Computed values

When a C atom (bonded to 2 H, N and C; one of 6 alike) of intact adsorbed Ta(NtBu)(NEt2)3 on bare NiSi (010) substrate (Pnma axes, b < a, c) (coverage = 0.44/nm2) is calculated with PBEsol ΔSCF on r²SCAN+rVV10 geometries (remark: not checked against measurements; the thin slab distorts; the surface is metastable, as it has a lower form), the core-level C 1s binding-energy shift (relative to C bonded to 2 H, N and C in gaseous Ta(NtBu)(NEt2)3, a mean over 6 such atoms, after adding the adsorbate-free surface's work function) is 0.15 eV.

We ran RPBE ΔSCF on r²SCAN+rVV10 geometries on a C atom (bonded to 2 H and 2 C) of intact adsorbed EtCOOH on bare Co(0001) (coverage 1.19 per nm²) (remark: not checked against measurements; the hole is probably overscreened in this small cell; a charge-transfer final state, so the main line may lie higher) and found that its core-level C 1s binding-energy shift (relative to C bonded to 2 H and 2 C in gaseous EtCOOH, after adding the adsorbate-free surface's work function) is -0.49 eV.

When a C atom (in CH3; bonded to 3 H, and to Ir of the surface) of the adsorbed product of the step OMe* → O* + CH3* (earlier: OMe is adsorbed alone) on bare Ir(111) slab (coverage = 0.98/nm2) is calculated with RPBE ΔSCF on r²SCAN+rVV10 geometries (remark: not checked against measurements; the product may have lower forms), the core-level C 1s binding-energy shift (relative to C bonded to 3 H and O in gaseous MeOH, after adding the adsorbate-free surface's work function) is -4.48 eV.

We ran PBEsol ΔSCF on r²SCAN+rVV10 geometries on a C atom (in C6H7; bonded to H and 2 C, and to Ti of the surface; one of 4 alike) of reacted Pt(MeCp)Me3 (split into C3H9Pt (on Si and Ti) and C6H7 (on Ti)) on pristine C54 TiSi2(001) (coverage = 0.64/nm2) (remark: not checked against measurements; the thin slab distorts; the surface is metastable, as it has a lower form; other products may be lower) and found that its core-level C 1s binding-energy shift (relative to C bonded to H, 2 C and Pt in gaseous Pt(MeCp)Me3, a mean over 4 such atoms, after adding the adsorbate-free surface's work function) is -1.90 eV.

When a C atom (in C5H7CuO2; bonded to O and 2 C; one of 2 alike) of the adsorbed product of the step Cu(acac)2 → Cu(acac)* + acac* on bare Rh(111) slab (coverage = 1.01/nm2) is calculated with RPBE ΔSCF on r²SCAN+rVV10 geometries (remark: not checked against measurements; the product may have lower forms), the XPS chemical shift of C 1s vs. C bonded to 4 H in CH4(g) (adsorbate-free surface work function added) is -0.08 eV.

When a C atom (bonded to 2 H, C and Zn) of intact adsorbed ZnEt2 on bare W(110) slab (coverage = 0.88/nm2) is calculated with r²SCAN ΔSCF on r²SCAN+rVV10 geometries (remark: not checked against measurements; at best metastable, as a reacted form is lower), the core-level C 1s binding-energy shift (relative to C bonded to 2 H, C and Zn in gaseous ZnEt2, after adding the adsorbate-free surface's work function) is -1.55 eV, the initial-state part of the C 1s shift (relative to C bonded to 2 H, C and Zn in gaseous ZnEt2, after adding the adsorbate-free surface's work function) is 0.88 eV and the final-state (screening) part of the C 1s shift (relative to C bonded to 2 H, C and Zn in gaseous ZnEt2, after adding the adsorbate-free surface's work function) is -2.43 eV.

We ran r²SCAN ΔSCF on r²SCAN+rVV10 geometries on a C atom (in C6H16HfN2; bonded to 3 H and N; C-N 1.44 Å) of reacted Hf(NEtMe)4 (split into C6H16HfN2 (on O and Si) and 2 × C3H8N (on Si)) on dried a-SiO2 slab with a free OH coverage of 1.4 nm⁻² and strained Si exposed at the surface (coverage = 0.69/nm2) (remark: not checked against measurements; one small patch, and a learned potential made the glass; the surface is metastable, as it has a lower form; other products may be lower) and found that its core-level C 1s binding-energy shift relative to C bonded to 3 H and N in gaseous Hf(NEtMe)4, a mean over 4 such atoms is 0.48 eV, its initial-state part of the C 1s shift relative to C bonded to 3 H and N in gaseous Hf(NEtMe)4, a mean over 4 such atoms is 0.94 eV and its C 1s CLS final-state contribution (ref. C bonded to 3 H and N, gaseous Hf(NEtMe)4, mean over 4 such atoms) is -0.46 eV.

We ran HSE06 ΔSCF on r²SCAN+rVV10 geometries on a C atom (bonded to H and 2 O, and to O of the surface) of intact adsorbed HCOOH on In2O3(111) (bixbyite, clean surface) (coverage = 0.56/nm2) (remark: not checked against measurements; at best metastable, as a reacted form is lower; a bond of the surface opens) and found that its C 1s BE relative to that of C coordinated to H and 2 O in HCOOH vapor is -2.57 eV.

When a C atom (in C2H5O; bonded to 3 H and C) of reacted Si(OEt)4 (split into C6H15O3Si (on Hf and O) and C2H5O (on Hf)) on monoclinic HfO2(001) after fluorination, with 7.6 F atoms/nm² in bridge sites (coverage = 0.95/nm2) is calculated with r²SCAN ΔSCF on r²SCAN+rVV10 geometries (remark: not checked against measurements; one of several forms of this termination; the surface is metastable, as it has a lower form; other products may be lower), the C 1s chemical shift with respect to C bonded to 3 H and C in tetraethoxysilane vapor is -0.25 eV, the initial-state part of the C 1s shift (relative to C bonded to 3 H and C in gaseous Si(OEt)4) is 0.79 eV and the final-state (screening) part of the C 1s shift (relative to C bonded to 3 H and C in gaseous Si(OEt)4) is -1.04 eV.

We ran PBEsol ΔSCF on r²SCAN+rVV10 geometries on a C atom (bonded to N and 3 C) of intact adsorbed Ta(NtBu)(NEt2)3 on clean (0001)-oriented α-Al2O3 surface (coverage = 0.73/nm2) (remark: not checked against measurements; partly dissociated, with a bond stretched by over 18%) and found that its core-level C 1s binding-energy shift (relative to C bonded to N and 3 C in gaseous Ta(NtBu)(NEt2)3) is 0.66 eV.

When a C atom (bonded to H and 2 C, and to 2 Ta of the surface) of intact adsorbed hexafluoroacetylacetone (enol) on bare Ta(110) slab (coverage = 0.81/nm2) is calculated with PBEsol ΔSCF on r²SCAN+rVV10 geometries (remark: not checked against measurements), the core-level C 1s binding-energy shift (relative to C bonded to H and 2 C in gaseous Hhfac, after adding the adsorbate-free surface's work function) is -2.33 eV.

We ran PBEsol ΔSCF on r²SCAN+rVV10 geometries on a C atom (bonded to H, O and 2 C; one of 4 alike) of intact adsorbed Ti(OiPr)4 on bare Ru(0001) slab (coverage = 0.63/nm2) (remark: not checked against measurements) and found that its core-level C 1s binding-energy shift (relative to C bonded to H, O and 2 C in gaseous Ti(OiPr)4, after adding the adsorbate-free surface's work function) is -0.50 eV.

We ran HSE06 ΔSCF on r²SCAN+rVV10 geometries on a C atom (in C2H6N; bonded to 3 H and N; one of 2 alike) of reacted Ta(NMe2)5 (split into C8H24N4Ta (on Ge) and C2H6N (on Ge)) on bare Ge(100), with buckled dimers (p(2×2)) (coverage 0.78 per nm²) (remark: not checked against measurements; other products may be lower) and found that its core-level C 1s binding-energy shift relative to C bonded to 3 H and N in gaseous Ta(NMe2)5 is -0.77 eV.

We ran PBEsol ΔSCF on r²SCAN+rVV10 geometries on a C atom (in C5HF6O2; bonded to O and 2 C; one of 2 alike) of reacted hexafluoroacetylacetone (enol) (split into C5HF6O2 (on Zn) and H (on O)) on bare wurtzite ZnO(10-10) (coverage 0.75 per nm²) (remark: not checked against measurements; other products may be lower; less sure, as electrons probably drifted into a level that the hole pulls down) and found that its core-level C 1s binding-energy shift (relative to C bonded to O and 2 C in gaseous Hhfac, a mean over 2 such atoms) is -2.02 eV.

We ran HSE06 ΔSCF on r²SCAN+rVV10 geometries on a C atom (in C6H16NSi; bonded to 3 H and C; C-C 1.54 Å; one of 3 alike) of reacted SiH3(NiPr2) (split into C6H16NSi (on Al and N) and H (on Al)) on pristine AlN (10-10) facet (coverage = 1.08/nm2) (remark: not checked against measurements; other products may be lower) and found that its ΔEB(C 1s) relative to C coordinated by 3 H and one C in SiH3(NiPr2) gas is 0.05 eV.

We ran r²SCAN ΔSCF on HSE06 geometries on a C atom (bonded to 4 Si at 1.90 to 2.03 Å; 1.2 Å from the defect's centre; 0.5 Å into the 4H-SiC from the interface at the C face (000-1) of 4H-SiC) at an O vacancy (charge 0; 0.7 Å into the amorphous SiO2 from the interface at the C face (000-1) of 4H-SiC) in a stack of 4H-SiC/SiO2 heterostructure formed on the polar faces (remark: atoms' shifts narrowly missed their lab check; one small model of the interface) and found that its EB(C 1s) − ⟨EB⟩(C 1s inside defect-free 4H-SiC) is 0.64 eV.

We ran PBEsol ΔSCF on r²SCAN+rVV10 geometries on a C atom (bonded to 2 H, N and C) of intact adsorbed (3-dimethylaminopropyl)dimethylindium on bare Cu(111) (coverage 1.14 per nm²) (remark: not checked against measurements; partly dissociated, with a bond stretched by over 18%; at best metastable, as a reacted form is lower) and found that its core-level C 1s binding-energy shift (relative to C bonded to 2 H, N and C in gaseous InMe2(dmp), after adding the adsorbate-free surface's work function) is -1.23 eV.

When a C atom (in C12H29N3Ta; bonded to 3 H and C; one of 7 alike) of the adsorbed product of the step O-H* + Ta(NtBu)(NEt2)3 → O-Ta(NtBu)(NEt2)2* + HNEt2 on hydroxylated (0001) slab of hexagonal La2O3 (OH coverage: 10.0 nm⁻²) (coverage = 0.83/nm2) is calculated with HSE06 ΔSCF on r²SCAN+rVV10 geometries (remark: not checked against measurements; one of several forms of this termination; the surface is metastable, as it has a lower form; the product may have lower forms; a little less sure, as it converged slowly), the core-level C 1s binding-energy shift (relative to C bonded to 3 H and C in gaseous Ta(NtBu)(NEt2)3, C-C 1.53 Å) is -1.36 eV.

We ran r²SCAN ΔSCF on r²SCAN+rVV10 geometries on a C atom (in C2H5Al; bonded to 2 H, C and Al) of the adsorbed product of the step O-H* + O-AlEt2* → (O)2AlEt* + C2H6 (earlier: AlEt3 monomer binds at O-H and loses Et as C2H6) on OH-terminated amorphous InGaZnO4 (6.9 OH nm⁻²) (coverage = 0.86/nm2) (remark: not checked against measurements; one small patch, and a learned potential made the glass; the surface is metastable, as it has a lower form; the product may have lower forms) and found that its C 1s binding energy shift relative to C bonded to 2 H, C and Al in gas-phase triethylaluminum is -1.64 eV, its initial-state contribution to the C 1s core-level shift relative to C bonded to 2 H, C and Al in gaseous AlEt3 is -0.71 eV and its carbon 1s core-level shift, final-state component, relative to C bonded to 2 H, C and Al in gaseous triethylaluminum (TEAl) is -0.93 eV.

When a C atom (bonded to 2 H and 2 C; one of 2 alike) of intact adsorbed BuOH on p(2×1)-O/Mo(110) (0.5 ML, threefold hollow) (coverage = 0.89/nm2) is calculated with r²SCAN ΔSCF on r²SCAN+rVV10 geometries (remark: not checked against measurements; the hole is probably overscreened in this small cell), the core-level C 1s binding-energy shift (relative to C bonded to 2 H and 2 C in gaseous BuOH, a mean over 2 such atoms, after adding the adsorbate-free surface's work function) is -0.23 eV and the final-state (screening) part of the C 1s shift (relative to C bonded to 2 H and 2 C in gaseous BuOH, a mean over 2 such atoms, after adding the adsorbate-free surface's work function) is -1.44 eV.

We ran r²SCAN ΔSCF on r²SCAN+rVV10 geometries on a C atom (bonded to 3 H and Al; one of 3 alike) of intact adsorbed AlMe3 on amorphous Si3N4 with 4.3 F and 4.3 NH per nm² (coverage 0.86 per nm²) (remark: not checked against measurements; one small patch, and a learned potential made the glass; the surface is metastable, as it has a lower form) and found that its C 1s binding energy shift relative to C bonded to 3 H and Al in gas-phase trimethylaluminum is -1.96 eV, its initial-state C 1s CLS (ref.: C bonded to 3 H and Al in gas-phase TMA, AlMe3) is -1.00 eV and its final-state effect on the carbon 1s binding-energy shift relative to carbon bonded to 3 H and Al in gas-phase TMA is -0.96 eV.

When a C atom (in C4H10AlO; bonded to 3 H and Al) of the adsorbed product of the step Si-H* + AlMe2(OiPr) → Si-AlMe(OiPr)* + CH4 on Si0.5Ge0.5(100)-(2×1), with one H on each dimer atom (coverage 0.82 per nm²) is calculated with PBEsol ΔSCF on r²SCAN+rVV10 geometries (remark: not checked against measurements; one random arrangement of the alloy; the product may have lower forms), the C 1s core-level shift with respect to C bound to 3 H and Al in gaseous dimethylaluminum isopropoxide is -1.30 eV.

We ran all-electron r²SCAN ΔSCF on r²SCAN+rVV10 geometries on a C atom (bonded to O and 2 C) of gaseous acetone (isolated molecule) and found that its ΔBE(C 1s) vs. gas-phase CH4 (reference C bonded to 4 H) is 2.83 eV.